Computed values

Q: What does r2SCAN+rVV10 give for the reaction C2H5O* + H2 → EtOH + H* at a full inhibitor layer of ethanol (bound by EtOH + OH* → C2H5O* + H2O; 4.1 per nm²) on a-TiO₂ (4.1 OH/nm²) (cell footprint 1.46 nm²) (remark: one patch of a glass that a learned potential made)?
A: The product-state length of the newly formed H–Ti bond is 1.74 angstrom.